A Zn atom (bonded to 3 O at 1.97 to 2.11 Å and 1 N at 2.05 Å; bonded to the added N; 0.4 Å into the amorphous InGaZn4O7 from the interface) at an O vacancy with 2 N in place of 2 O beside it (charge +3; spin moment 1 μB; 0.8 Å into the amorphous Al2O3 from the interface) in a stack of amorphous Al2O3 on amorphous InGaZn4O7 was studied in r²SCAN ΔSCF on HSE06 geometries (remark: atoms' shifts narrowly missed their lab check; one small model of the interface; the mean of any spin-split line; includes a wider rearrangement of the stack; atoms move off their sites), where its core-level shift (CLS) of Zn 2p from its mean binding energy inside the pristine (defect-free) amorphous InGaZn4O7 equals 1.06 eV.
Ru(EtCp)2 adsorbed on bare In0.5Ga0.5As(110) (molecularly adsorbed at 0.51 per nm²) was studied in HSE06-D3//r²SCAN+rVV10 (remark: the same calculation in r2SCAN+rVV10 missed its lab check; the alloy is an ordered stand-in), where its adsorbate binding energy Eb (more negative = stronger binding) equals -1.22 eV.
HCOOH adsorbed on Ru(0001) precovered with 3.1 Me-amd per nm² (1.59 nm² cell, Me-amd: N,N'-dimethylacetamidinate) was studied in RPBE//rev-vdW-DF2 (remark: the same calculation in rev-vdW-DF2 missed its lab check on clean surfaces; the clean surface's cell may differ in width; it binds differently on the clean surface), where its change in adsorbate binding energy from the clean surface (positive = weakened, negative = strengthened) equals 0.71 eV.
Cu–CH3NC(CH2)NCH3 bond scission in Cu(CH3NC(CH2)NCH3)* on the Al/Cu-terminated (101) surface of θ-CuAl2, giving Cu* + CH3NC(CH2)NCH3* was studied in optB88-vdW//rev-vdW-DF2 (remark: the same calculation in rev-vdW-DF2 missed its lab check; the saddle has no imaginary mode on a rigid slab), where its forward activation barrier from the adsorbed reactant equals 0.48 eV.
Within PBEsol on HSE06 geometries, C on O's site next to Sr on Zr's site in monoclinic ZrO2 (P21/c) (charge -1, spin 1/2, on the O site with 3 Zr at a mean 2.09 Å, about C1 symmetry) is found to have a net spin magnetization summed over all C sites of 0.63 electrons, a net spin magnetization summed over all O sites of 0.25 electrons, a net spin magnetization summed over all Sr sites of 0.00 electrons and a net spin magnetization summed over all Zr sites of 0.12 electrons.
Within r²SCAN on HSE06 geometries, a defect pair of fluorine replacing oxygen and fluorine replacing oxygen in ferroelectric orthorhombic HfO2 (charge -1, spin 1/2, on the O site with 3 Hf at a mean 2.10 Å and the O site with 4 Hf at a mean 2.18 Å, about C1 symmetry, nucleus: O with 3 Hf at 2.02 to 2.18 Å, 2.18 Å from the atom with the most spin) (remark: this charge is never the stable one; the electron may be partly the host's own; in a test radical the isotropic part was over 25% off the all-electron value) is found to have a Fermi contact hyperfine coupling a_iso of ¹⁷O of -15.7 MHz and a ¹⁷O anisotropic HFCC A_aniso (A∥ = A_iso + 2A_aniso) of -3.50 MHz.
A Zn atom (bonded to 4 O at 1.91 to 1.97 Å) in amorphous indium gallium zinc oxide with an atomic ratio of In:Ga:Zn = 1:2:1 (pristine structure from quench run 6) was studied in r2SCAN (remark: such values missed their lab check; a learned potential made the glass; the sign means little, as η is near 1), where its zinc-67 quadrupolar coupling C_Q equals 15.2 MHz and its η (EFG) equals 0.95.
Within LAK on r²SCAN geometries, an O atom (bonded to 2 Ga and 1 Zn; 3.44 Å from the defect) at an O vacancy holding one H (charge +1; as H on metal; the missing O was bonded to 4 Zn; nearest metals Zn at 1.7 Å, Zn at 1.9 Å, Zn at 2.1 Å, Zn at 2.4 Å and Zn at 3.4 Å) in amorphous Ga-Zn-O with Ga:Zn = 1:2 (remark: such values missed their lab check; a learned potential made the glass; the sign means little, as η is near 1) is found to have a C_Q(¹⁷O) of 4.07 MHz.
Within r2SCAN, a defect pair of fluorine replacing oxygen and phosphorus replacing silicon in HfO4Si (I41/amd) (charge state -4, C1 symmetry) is found to have a d(P–O) at the defect of 1.665 angstrom, an average distance between the defect F atom and 2 neighboring Hf atoms of 2.129 angstrom and a net integrated spin magnetization of 0 Bohr magnetons.
Within HSE06 at r²SCAN's lattice, a defect pair of zirconium replacing aluminum and interstitial hydrogen in 2H-AlN (charge 0, Cs symmetry, local vibrational mode: the 2nd highest of 3) is found to have a wave number within the harmonic approximation of 1452 cm^-1.
AsH3 on α-cristobalite SiO2 (101) with 4.9 F per square nanometre (molecularly adsorbed at 0.61 per nm²) was studied in r²SCAN+rVV10 (remark: not checked against measurements), where its adsorbate binding energy Eb (more negative = stronger binding) equals -0.24 eV.
Within PBEsol, a single Sb adatom at a close-packed step on vicinal Rh(100) (remark: the same calculation in r2SCAN+rVV10 missed its lab check on barriers) is found to have an activation energy for adatom hopping on the upper terrace of 1.056 eV, a hop barrier for an adatom attached at the step's foot, moving along the step of 0.614 eV, an energy barrier for an adatom at the upper step edge to hop down to the lower terrace of 1.413 eV, a step-edge (Ehrlich–Schwoebel) barrier for interlayer hopping, descent saddle minus terrace saddle of 0.422 eV, an Ea for step descent by exchange (initial state at the upper step edge) of 1.524 eV and an Ehrlich-Schwoebel (ES) barrier, exchange mechanism, as descent saddle minus terrace saddle of 0.534 eV.
Within HSE06, a Si dangling bond (backed by three N) with added SH near the interface of Si3N4 on the polar faces of GaN (1.0 Å into the amorphous Si3N4 from interface 2, the N face, (000-1), of GaN against Si3N4) (remark: one site in one model; a lower structure may be missing; the passivant also bonds to other atoms; the passivant doesn't stay bonded at the defect; the defect moves or rebonds away from this site; a nearby site is lower; a lower state of another sort isn't counted; this method missed its lab check) is found to have an Et − Ev (+2/0), GaN of 2.29 eV.
Within PBEsol on r²SCAN geometries, Au_Ru in a-Ru72B28 (arithmetic mean over sites) (remark: not checked against measurements; a learned potential made the glass; some hops differ from the host atom's; sites were chosen for an easy hop of the host's atom) is found to have an energy gained on bringing a Ru vacancy from far away to a neighbouring site of 0.47 eV.
Within r²SCAN+rVV10, a top Zn atom (originally bonded to 5 F) carrying 1 CH3 (the surface has 1 F fewer) on (101) surface of ZnF2 (1.32 nm^2 surface supercell) is found to have a Zn Bader charge of 1.20 e, a total Bader charge of the ligands of -0.38 e, an outward shift of the Zn atom of 0.30 angstrom, a shortest bond distance from the Zn atom to the surface of 1.99 angstrom and a number of remaining Zn–surface bonds of 3.
An O vacancy (charge 0; 3.4 Å into the amorphous SiO2 from the interface at the C face (000-1) of 4H-SiC; nearest its centre are Si at 1.2 Å, Si at 1.4 Å and O at 2.2 Å) in a stack of nitrided SiO2 on the polar faces of 4H-SiC was studied in PBEsol on HSE06 geometries (remark: atoms' shifts narrowly missed their lab check; one small model of the interface), where its defect-induced initial-state ΔEB(Si 2p) for one atom at a distance of 1.2 Å from the defect center equals -0.05 eV, its defect-induced initial-state ΔEB(Si 2p) for one atom at a distance of 1.4 Å from the defect center equals -0.10 eV, its initial-state contribution to the defect-induced O 1s binding-energy shift ΔEB of an individual atom 2.2 Å from the defect center (algebraically lower of 2 distinct shifts at that distance) equals 0.02 eV, its initial-state contribution to the defect-induced O 1s binding-energy shift ΔEB of an individual atom 2.2 Å from the defect center (algebraically higher of 2 distinct shifts at that distance) equals 0.25 eV, its defect-induced initial-state ΔEB(O 1s) for one atom at a distance of 2.3 Å from the defect center equals 0.08 eV and its initial-state contribution to the defect-induced O 1s binding-energy shift ΔEB of an individual atom 2.5 Å from the defect center (algebraically lower of 2 distinct shifts at that distance) equals -0.04 eV.